Simulation summary

Formula, System, Theory, Remark, "Co 2p3/2 binding energy (referenced to the Fermi level, calibrated to one measured line) [eV]"
bare Co(0001) slab, "surface Co atom (bonded to 9 Co, and to O of the adsorbate; 0.1 Å above the adsorbate-free surface's top heavy atom; one of 6 alike) beside reacted O2 (split into 2 × O (on Co)), 1.19 nm⁻² coverage", PBEsol ΔSCF on r2SCAN+rVV10 geometries, "its calibration, in a metal, may not carry over; other products may be lower; about the mean of a spin-split line", 778.37
"bare CoSi2(111), ending in a Si-Co-Si trilayer", "surface Co atom (bonded to 7 Si, and to I of the adsorbate; 0.5 Å below the adsorbate-free surface's top heavy atom; one of 2 alike) beside reacted SiH2I2 (split into SiH2 (on Co and Si) and 2 × I (on Co and Si)), coverage 0.91 per nm²", PBEsol ΔSCF on r2SCAN+rVV10 geometries, "its lab check passed, but had no case like this; its calibration, in a metal, may not carry over; other products may be lower", 778.42